Simulation summary

At the r2SCAN + Boltzmann transport with a constant relaxation time level, Ti2InC MAX phase (structure optimized with r2SCAN) (remark: this method missed its lab check on Hall coefficients for a constant mean free path; the mean Hall coefficient's sign depends on the scattering that is assumed; so anisotropic that a polycrystal's value can lie far from the mean) shows an ordinary weak-field Hall coefficient at 295 K (negative if electron-like) (field along a) of -7.67 ×10⁻¹⁰ m³/C, an ordinary weak-field Hall coefficient at 295 K (negative if electron-like) (field along c) of 1.19 ×10⁻¹⁰ m³/C and an ordinary weak-field Hall coefficient at 295 K (negative if electron-like) (averaged over directions) of -4.71 ×10⁻¹⁰ m³/C.

According to r2SCAN+rVV10, butanethiol adsorbed on Cu (111), bare (cell footprint 0.88 nm²) has a shortest distance from the molecule's S to the surface's Cu of 2.34 Å and a net Bader charge of the adsorbed molecule of 0.05 e.

According to HSE06 on r2SCAN+rVV10 geometries, a substrate-free HfO2 film with a thickness of 4 cation layers, cut parallel to the (101) plane of the polar Pca21 crystal (P along [001], double-sided H2O adsorption (3 per face) with 1 H⁺ removed at P+ and re-adsorbed at P−, all per 36 Å² cell) (remark: not checked against measurements; sensitive to the arrangement of H) has a vacuum level at the polarization's positive face minus that at its negative face of 1.26 eV and a change in ionisation energy from the bare film (from the bulk band edge, mean of both faces) of -0.23 eV.

According to DFT-PBEsol, Ga-substituted AlN in the zinc blende structure, with a Ga cation site fraction of 33.3% (zero stress, one Al32Ga16N48 special quasirandom structure (SQS)) (remark: not checked against measurements) has an energy relative to the wurtzite phase of 27.6 meV per formula unit.

According to r2SCAN ΔSCF on r2SCAN+rVV10 geometries, a surface Ir atom (bonded to 9 Ir, and to O of the adsorbate; 1.2 Å below the adsorbate-free surface's top heavy atom) beside intact adsorbed Mo(CO)6 on (111) surface of iridium with 25% of its fcc hollows occupied by oxygen in a 2×2 superstructure (adsorption density 0.98 nm⁻²) (remark: its lab check passed, but had no case like this; partly dissociated, with a bond stretched by over 18%; at best metastable, as a reacted form is lower; a bond of the surface opens) has a core-level Ir 4f7/2 binding energy (from the Fermi level, calibrated to one measured line) of 60.39 eV, a core-level Ir 4f7/2 binding-energy shift (relative to the substrate's own line) of -0.42 eV, an initial-state part of the Ir 4f7/2 shift (relative to the substrate's own line) of -0.42 eV and a final-state (screening) part of the Ir 4f7/2 shift (relative to the substrate's own line) of 0.00 eV.

At the r2SCAN+rVV10 level, SiBr4/anatase-TiO2(101), clean surface (0.86 intact molecules per nm²) (remark: at best metastable, as a reacted form is lower in r2SCAN+rVV10) shows a net Bader charge on the adsorbate of 0.25 e and a vacuum level shift on adsorption of 0.54 eV.

At the optB88-vdW//rev-vdW-DF2 level, the reaction CH3O* → CH3* + O* on Si-terminated ZrSi2(021) (axes c < a < b) (remark: not checked against measurements) shows a reaction energy (each species adsorbed separately) of -1.40 eV.

At the DFT-r2SCAN level, MoSn2 (P6222) shows a lattice constant a of 5.511 Å and a lattice constant c of 14.251 Å.

At the DFT-r2SCAN level, the (010) 180° domain wall in orthorhombic Pca21 Hf0.5Zr0.5O2 (with the tetragonal pattern reversed and the polar layers in register, which is locally Pbca, cations ordered in planes that alternate along c, at -1% biaxial strain across the polar axis) (remark: not checked against measurements) shows a wall energy of -40.4 mJ/m², a barrier for the whole wall to move one step (with oxygen crossing the cation plane) of 203.9 mJ/m² and a change in polarization across the wall (with oxygen crossing the cation plane) of 135.1 μC/cm².

According to DFT-r2SCAN, an O atom (bonded to 4 In; 3.83 Å from the defect) at interstitial H (charge -1; as H on metal; nearest metals In at 1.8 Å, Zn at 2.3 Å, Zn at 2.7 Å, Zn at 2.9 Å and Zn at 3.0 Å) in amorphous In-Zn mixed oxide with a molar In-to-Zn ratio of 1:1 (remark: not checked against measurements; a learned potential made the glass; usually not the lowest form at this charge; includes a lasting rearrangement of the glass; without the cell's charged background, about 0.2 eV higher per unit of positive charge; with the core hole its sign may differ) has an initial-state O 1s binding-energy shift (relative to its element's mean in the defect-free film) of 0.01 eV and an initial-state O 1s binding-energy shift (relative to the same atom without the defect) of 0.05 eV.

According to HSE06 on r2SCAN+rVV10 geometries, an antiparallel bilayer of PtS2 on HfS2 in AbC BaC stacking (sites lettered from the bottom, anions in capitals, strained to a common lattice) (remark: not checked against measurements) has a valence band maximum relative to the vacuum above (at 0.27 of the way from Γ to K) of -6.891 eV, a share of the valence band maximum on layer 1 from the bottom of 22 %, a share of the valence band maximum on layer 2 from the bottom of 78 %, a conduction band minimum relative to the vacuum above (at M) of -5.159 eV, a share of the conduction band minimum on layer 1 from the bottom of 99 % and a share of the conduction band minimum on layer 2 from the bottom of 1 %.

According to B3LYP-D4/C-PCM, the first intermediate in the aqueous cleavage of the Ge-H bond of GeH(GeH3)(OH)-H (a cluster model of germanium) by OH⁻ (3 further explicit waters, etchant at 1 mol/L, associative path; at this point: adduct) has a Ge-H distance (bond to the leaving group) of 1.538 Å.